An isolated 1.24 nm thick (111) slab of nickel disilicide (NiSi2) [Fm-3m, cubic] (12 atomic layers, Si termination top and bottom, bulk-truncated d12(Si–Ni) = 0.78 Å, ordered H adatoms (8 nm⁻²) on the top face only, 300 K, I ∥ [1-21]) was studied in PBEsol on rescaled r2SCAN geometries (remark: not checked against measurements), where its ballistic conductance per width (Fermi level shifted by -0.2 eV) equals 8.05 G₀/nm, its ballistic conductance per width (Fermi level shifted by -0.1 eV) equals 7.80 G₀/nm, its ballistic conductance per width (Fermi level shifted by +0.1 eV) equals 8.86 G₀/nm and its ballistic conductance per width (Fermi level shifted by +0.2 eV) equals 8.89 G₀/nm. the reaction of F⁻ with the Si(SiH3)3–Cl cluster model of halogen-etched Si that breaks the Si–Cl bond in water (explicit solvation by 2 further H2O, 1 mol dm⁻³ etchant, by an associative mechanism) was studied in DLPNO-CCSD(T)/CBS//B3LYP-D4 plus ωB97M-V/SMD solvation (remark: this method missed its lab check; rough, as its top isn't a saddle), where its Gibbs energy barrier at 25 °C (largest rise from the reactants or any minimum reached first) equals 38.8 kJ/mol and its log10 of the Eyring rate per bond in s⁻¹ (25 °C, 1 mol/L of etchant) equals 6.0. Within r2SCAN + a Boltzmann size-effect model, L21 ScNi2In (single-crystalline, (001) top surface, I ∥ [110], specularity parameter p = 0 at all surfaces) (remark: not checked against measurements; its bulk resistivity comes from a calculation that missed its lab check) is found to have a thin-film resistivity at 295 K (5 nm thick) of 21.1 μΩ cm, a thin-film resistivity at 295 K (10 nm thick) of 18.0 μΩ cm and a thin-film resistivity at 295 K (20 nm thick) of 16.3 μΩ cm. gaseous B(CH2Ph)Cl2⁺ (doublet, cation of: (benzyl)dichloroborane) was studied in ωB97X-D3(BJ), where its Hirshfeld spin population on each Cl atom equals 0.01. An O atom (neighbours In at 2.14 Å (which has 5 O), In at 2.18 Å (6 O), In at 2.29 Å (4 O), In at 2.34 Å (6 O); 2.76 Å from the defect) at an O vacancy (charge 0; the missing O was bonded to 3 In; nearest metals In at 1.7 Å, In at 2.0 Å, In at 2.1 Å, In at 3.7 Å and In at 3.7 Å) in amorphous oxide of In and Ga in the atomic ratio 3:1 (spectral broadening 1 eV, measured ZnO peak used as the energy calibration standard) was studied in r2SCAN with half a core hole (remark: not checked against measurements; a learned potential made the glass; the structure isn't a minimum in HSE06; it may ionize in a larger cell), where its peak cross-section of the O K-edge absorption (1st of 3 peaks) equals 1.21 Mb, its peak cross-section of the O K-edge absorption (2nd of 3 peaks) equals 0.94 Mb and its peak cross-section of the O K-edge absorption (3rd of 3 peaks) equals 0.88 Mb. Within transition-state theory on optB88-vdW//r2SCAN+rVV10, H2O adsorbed on a full inhibitor layer of (dimethylamino)trimethylsilane (bound by SiMe3(NMe2) + H* → SiC3H9* + C2H7N; 2.8 per nm²) on Cu native-oxide surrogate, Cu2O(100) with 5.6 bridging OH per square nanometer (1.43 nm² surface unit cell, gas-phase pressure of 10 Pa) (remark: r2SCAN+rVV10 missed its lab check on layers' densities and losses) is found to have a log10 of the equilibrium fractional coverage by the intact molecule, ignoring reactions (250 °C) of -11.2. Within DFT-r2SCAN, N vacancy close to the Si(111)/Si3N4 interface (z = 3.6 Å into a-Si3N4 (z = 0 at interface 2), bonding neighbors: 3 Si) (remark: one site in one model; shallow levels aren't counted; includes a wider rearrangement of the stack; its rebonding leaves an atom further out short of a bond) is found to have a stable charge across the gap of Si of 1 e. The reaction Si-OH + NH3 → Si-NH2 + H2O of one molecule with one Si-OH bond in a-SiO2 (1 OH per 6 Si, Si36O75H6 supercell) (one bond selected for low product energy, r = 1.62 Å, CN(attacked Si) = 4 O, CN(leaving O) = 1 H + 1 Si, angle at the leaving atom 114°) was studied in r2SCAN+rVV10 (remark: the glass is a bond-switching model; other bonds change too), where its zero-point correction to the energy of the molecule beside the bond before it reacts (relative to the free gas and the empty glass) equals 0.17 eV. Interstitial H paired with Al substituting for Ir in iridium (Ir) [Fm-3m, cubic] (108-atom host supercell) was studied in RPBE on rescaled r2SCAN geometries (remark: not checked against measurements; only an order of magnitude, with no vibrational entropy), where its log10 of the equilibrium pairing constant (the pairs' concentration over the product of the lone atoms', all per host atom, in dilute solution at 100 °C) equals 2.0 and its log10 of the equilibrium pairing constant (the pairs' concentration over the product of the lone atoms', all per host atom, in dilute solution at 400 °C) equals 1.8. the gas-phase dissociation Ge(allyl)Cl3 → GeCl3 + allyl was studied in PBE0-D3(BJ)//ωB97X-D3(BJ) (remark: not checked against measurements), where its bond dissociation energy at 0 K equals 2.54 eV. Within DFT-r2SCAN, an Al–H defect pair (Al_Hf–H_i) in ordered Hf0.5Zr0.5O2 [Pc, monoclinic] (polar orthorhombic phase, Hf and Zr in alternate (001) planes, charge 0, C1 symmetry, local vibrational mode: the highest of 2, mainly a stretch of O-H) (remark: the neighbours' giving way would lower it by roughly 2%) is found to have an anharmonic fundamental wavenumber (along this mode alone) of 3277 cm-1, an anharmonic first-overtone wavenumber of 6331 cm-1, an anharmonic fundamental wavenumber (with D in place of H) of 2426 cm-1, an anharmonic H/D wavenumber ratio of 1.351 and an anharmonic change of the wavenumber (from the harmonic one) of -6.0 %. Within r2SCAN+rVV10, the zinc-blende phase of GaN in which zinc substitution for 18.8% of the cations is compensated by vacancies on 6.25% of the nitrogen sublattice (zero stress, one Ga39Zn9N45 special quasirandom structure (SQS)) (remark: not checked against measurements) is found to have a lattice constant a of 4.533 Å. initially bare Si(100), with buckled dimers (p(2×2)), after adsorbing 8.5 Br per nm² (1.18 nm² cell) was studied in r2SCAN+rVV10 (remark: a rebuilt layer, which a real surface needn't reach), where its mean Bader charge before the modification (surface Si bonded to 1 Br of the added atoms) equals -0.08 e, its mean Bader charge after the modification (surface Si bonded to 1 Br of the added atoms) equals 0.63 e, its mean length of the intact back bonds to Si before the modification (surface Si bonded to 1 Br of the added atoms) equals 2.348 Å and its mean length of the intact back bonds to Si after the modification (surface Si bonded to 1 Br of the added atoms) equals 2.400 Å. gaseous H2Se (name: hydrogen selenide) was studied in ωB97M-V without VV10//ωB97X-D3(BJ) (remark: not checked against measurements), where its mean static electronic polarizability equals 4.64 Å³. the gas-phase reaction SiMe4 + HF → SiMe3F + CH4 was studied in PBE0-D3(BJ), where its reaction enthalpy at 298 K equals -143.6 kJ/mol and its reaction entropy at 298 K and 1 bar equals 8 J/(mol K). Within ωB97M-V//PBE0-D3(BJ), the gas-phase reaction Cd(OtBu)2 → Cd(OtBu) + OtBu (remark: not checked against measurements) is found to have a bond dissociation enthalpy at 298 K of 294.8 kJ/mol, a Gibbs energy of reaction at 298 K and 1 bar of 240 kJ/mol, a Gibbs energy of reaction at 500 K and 1 bar of 199 kJ/mol and a Gibbs energy of reaction at 700 K and 1 bar of 159 kJ/mol. Within r2SCAN+rVV10//rev-vdW-DF2, SiI3N(CH3)2* → SiI2N(CH3)2* + I* on the Si-terminated (10-11) surface of hexagonal MoSi2 (remark: not checked against measurements; the surface itself rearranges) is found to have a reaction energy (each species adsorbed separately) of -1.76 eV. Within rev-vdW-DF2, AlH2(N(CH3)2) adsorbed on Al-terminated γ-TiAl(110) is found to have a shortest bond from adsorbate Al to surface Al of 2.67 Å, a shortest bond from adsorbate Al to surface Ti of 2.83 Å, a shortest bond from adsorbate N to surface Al of 2.00 Å, a shortest bond from adsorbate H to surface Al of 1.75 Å, a Al-N bond length within the adsorbate of 1.99 Å and a C-N bond length within the adsorbate of 1.48 Å. Within PBE0-D3(BJ)/SMD//B3LYP-D4, Si-N bond breaking by F⁻(aq) in SiBN modeled as a Si(OH)3-NHBH2 cluster (explicit solvation by 3 further H2O, 1 mol dm⁻³ etchant, by an associative mechanism) (remark: this method missed its lab check; the change with temperature is unreliable; ωB97M-V's Si-N barriers are far below those from measured etch rates) is found to have a log10 of the Eyring rate per bond in s⁻¹ (80 °C, 1 mol/L of etchant) of -2.5. the product complex of the gas-phase reaction Si(CH3)2(N(CH3)2)2 + SiH(OSiH3)3 → SiH(CH3)2(N(CH3)2) + Si(OSiH3)3(N(CH3)2) (singlet; second reactant: a molecular model of a hydride; surface modeled: silica) was studied in ωB97M-V//ωB97X-D3(BJ) (remark: not checked against measurements), where its enthalpy at 298 K relative to the separated reactants equals -35.8 kJ/mol. oxygen vacancy (V_O) in amorphous indium gallium oxide with In:Ga = 2:1 (averaged across samples) was studied in DFT-HSE06 (remark: a learned potential made the glass; not checked against measurements), where its long-range migration barrier from the deepest site (charge +2) equals 1.33 eV. O at the symmetric Σ5 (210)[001] tilt GB in Mo (bcc) (solute coverage 1.13 atoms/nm²) was studied in DFT-r2SCAN (remark: this method missed its lab check), where its segregation energy from its most stable site in bulk Mo (negative if bound) (most stable site) equals -2.64 eV. An O atom (bonded to 2 In and 1 Ga at 1.84 to 2.18 Å) in amorphous In-Ga-Zn oxide (In:Ga:Zn = 4:1:1) (defect-free, quenched sample 3) was studied in LAK on r2SCAN geometries (remark: such values missed their lab check; a learned potential made the glass), where its quadrupole coupling C_Q of ¹⁷O equals 5.86 MHz. the reaction CpH* → (Cp)* + H* on Si-terminated Mo3Si(110) was studied in optB88-vdW//rev-vdW-DF2 (remark: not checked against measurements), where its reaction energy (each species adsorbed separately) equals 0.37 eV. the reaction Ru(dmbd)(CO)3(g) + 3 N2H4(g) → Ru(s) + 6 HCN(g) + 3 CO(g) + 8 H2(g) (dmbd: 2,3-dimethylbutadiene) was studied in r2SCAN+rVV10//rev-vdW-DF2 (remark: this method missed its lab check, putting depositions too far uphill), where its electronic reaction energy equals 11.93 eV, its reaction free energy with each gas at 1 bar (200 °C) equals 1.02 eV, its reaction free energy with each gas at 1 bar (300 °C) equals -0.77 eV and its reaction free energy with each gas at 1 bar (400 °C) equals -2.59 eV. Within harmonic transition-state theory on rev-vdW-DF2, the reaction SiH3I* → SiH2I* + H* on Si-terminated CoSi2(111) (remark: this method missed its lab check on barriers; the saddle is mainly another motion than the bond's breaking) is found to have a log10 of the forward rate constant in s⁻¹ (200 °C) of 9.2, a log10 of the forward rate constant in s⁻¹ (300 °C) of 9.7, a log10 of the forward rate constant in s⁻¹ (400 °C) of 10.1, a log10 of the backward rate constant in s⁻¹ (300 °C, per site at unit coverages) of 0.9 and a log10 of the reaction probability per collision from the gas (300 °C) of -2.7. the gas-phase dissociative electron attachment e⁻ + InCl3(NHMe2) → InCl2(NHMe2) + Cl⁻ was studied in PBE0-D3(BJ)//ωB97X-D3(BJ) (remark: not checked against measurements), where its thermochemical threshold energy at 0 K equals 0.47 eV. The reaction [C4H10O3P]H* + Hf(NMe2)4 → [C4H10O3P]Hf(NMe2)3* + HNMe2 (Hf(NMe2)4 = tetrakis(dimethylamido)hafnium) at a full inhibitor layer of butylphosphonic acid (bound by BuPO3H2 → PC4H10O3* + ½ H2; 5.4 per nm²), less one molecule per cell, on bare W(110) surface (slab cell with a surface area of 1.48 nm²) was studied in r2SCAN+rVV10 (remark: the reference layer relaxed to a lower form), where its reacting H-N distance at the transition state equals 1.03 Å, its reacting Hf-O distance at the transition state equals 2.96 Å, its reacting O-H distance at the transition state equals 1.80 Å and its reacting Hf-N distance at the transition state equals 2.28 Å. An In atom (bonded to 6 O; 3.42 Å from the defect) at an O vacancy holding one H (charge -1; as H on metal; the missing O was bonded to 2 In and 1 Ga; nearest metals Ga at 1.9 Å, In at 2.2 Å, In at 2.5 Å, In at 3.5 Å and In at 3.7 Å) in amorphous indium gallium zinc oxide with an atomic ratio of In:Ga:Zn = 3:1:1 was studied in LAK on r2SCAN geometries (remark: such values missed their lab check, which had only other elements; a learned potential made the glass; it may ionize in a larger cell; metals trap two of the electrons, and in HSE06 such forms are almost never as stable as charge +1), where its quadrupole coupling C_Q of ¹¹⁵In equals -231 MHz. Within B2GP-PLYP-D3(BJ)//ωB97X-D3(BJ), the gas-phase dissociative electron attachment e⁻ + GaHMeCl → GaMeCl + H⁻ (remark: not checked against measurements) is found to have a thermochemical threshold energy at 0 K of 2.73 eV. Within DFT-r2SCAN, an O atom (bonded to 2 In, 1 Ga and 1 Zn at 1.87 to 2.33 Å) in amorphous indium gallium zinc oxide with an atomic ratio of In:Ga:Zn = 2:2:1 (defect-free, melt-quenched sample 4) (remark: such values missed their lab check; a learned potential made the glass) is found to have a quadrupole coupling C_Q of ¹⁷O of -2.54 MHz and a field-gradient asymmetry η of 0.87. the reaction MoNI2* → MoNI* + I* on Mo/N-terminated β-Mo2N(001) was studied in rev-vdW-DF2 (remark: this method puts whole depositions too far uphill), where its reaction energy (each species adsorbed separately) equals -0.56 eV.